Calculated properties

According to r2SCAN, Cl-segregated Cu(111)/Mo(110) coincidence interface (one solute per 1.11 nm² of interface, lattice-matched at 10:8 surface cells with a 5.3° twist, mismatch strain of 0.3% and -1.7% taken up by Mo) (remark: this method missed its lab check; an idealized interface, with no sites tried inside the Mo; the conductor would break within itself first) has a Rice-Wang change in work of separation per solute atom, solute on the Mo fracture surface (negative if embrittling) of -4.24 eV and a change in work of separation per area for cleavage that leaves the solute on molybdenum of -0.61 J m-2.

According to HSE06 ΔSCF on r²SCAN geometries, a Ga atom (with a share of the trapped electrons; neighbours O at 1.83, 1.88 and 1.90 Å; nearest metal In at 2.95 Å; 2.68 Å from the defect) at an O vacancy holding one H (charge -1; as H on metal; the missing O was bonded to 4 In; nearest metals In at 2.1 Å, In at 2.2 Å, In at 2.3 Å, In at 2.4 Å and Ga at 2.7 Å) in amorphous ternary oxide containing indium and gallium in a mole ratio of 2 to 1 (remark: not checked against measurements; a learned potential made the glass; it may ionize in a larger cell; metals trap two of the electrons, and in HSE06 such forms are almost never as stable as charge +1; without the cell's charged background, about 0.2 eV higher per unit of positive charge) has a ΔE<sub>B</sub>(Ga 2p) with respect to the pristine-film Ga average of -0.98 eV.